First-principles data

DFT-HSE06 gives Zr2HfNbSe8 (C2/m) ((100) plane strained biaxially by +1%) a theoretical band gap of 0.00 eV. HISS gives AgGaGeO4 (I-4) a theoretical band gap of 3.84 eV. As measured, unstrained WS2 (3R, R3m) has an optical gap of 2.07 eV. r²SCAN+D3(BJ) predicts that rhombohedral WS2 (uniaxial strain ε = +1% along [11-20]) has a theoretical band gap of 1.14 eV. DFT (LDA) predicts that Ga2Al2B3Sb7 (I-4m2) has a theoretical band gap of 0.16 eV. vdW-DF-cx predicts that ZrGe2O6 (P-31m) has a theoretical band gap of 3.38 eV. DD-RSH-CAM gives delafossite CuAlO2 (R-3m) (-0.8% uniaxial strain along [11-20]) a theoretical band gap of 4.41 eV. DFT-PBEsol predicts that CsSnSb (P3m1) has a theoretical band gap of 0.36 eV. DFT-HSE06 gives TaFeCoSi (F-43m) a theoretical band gap of 0.00 eV. HSE06@PBE gives SrAs2O6 (P-31m) (cell parameters taken from HgAs2O6) a theoretical band gap of 5.47 eV. OFR2 gives NiAs-type ScTe ((11-20) plane strained biaxially by -2%) a theoretical band gap of 0.00 eV. HSE06+D3(BJ) predicts that ThOI2 (Cm) has a theoretical band gap of 2.30 eV. WC predicts that NbRu (Pmmn) has a theoretical band gap of 0.00 eV. TASK gives Fr2LuAgBr6 (Fm-3m) (-0.75% uniaxial strain along [110]) a theoretical band gap of 4.62 eV. optB88-vdW predicts that IrSb3 (Im-3) (remark: doubtful: the gap is so narrow that the bands may be crossed or inverted) has a theoretical band gap of 0.03 eV. r²SCANh gives In3AlP2Sb2 (Cmm2) a theoretical band gap of 0.84 eV. HISS gives CsYHgBr6 (P312) (under an applied pressure of 3 GPa) a theoretical band gap of 3.48 eV.